Calculations on Cd substituting for Ag in Pd6AgSb (P4/mmm) (1 in 4) with r2SCAN+SOC yield a density of states within about 0.4 eV of the Fermi level of 0.716 states/eV per atom.